First-principles data

mBJ run on tetragonal RaAuSeF (P4/nmm) finished: reciprocal of the direction-averaged inverse hole effective mass = 0.801 m₀
PBEsol run on monoclinic Na2CdSiS3Te (Cm) finished: reciprocal of the direction-averaged inverse hole effective mass = 0.916 m₀, G_VRH = 11.67 GPa, Hill-averaged Young's modulus = 31.29 GPa, Voigt-Reuss-Hill Poisson ratio ν_VRH = 0.341, polycrystalline P-wave velocity = 3.745 km s⁻¹
r2SCAN+D3(BJ) run on monoclinic ordered LiAl0.5Ga0.5I4 (C2) (remark: doubtful) finished: reciprocal of the direction-averaged inverse hole effective mass = 1.434 m₀
PBEsol run on Mg6S5Te (Cm) finished: reciprocal of the direction-averaged inverse hole effective mass = 0.517 m₀, G_VRH = 16.60 GPa, Hill-averaged Young's modulus = 45.04 GPa, Voigt-Reuss-Hill Poisson ratio ν_VRH = 0.357, polycrystalline P-wave velocity = 5.476 km s⁻¹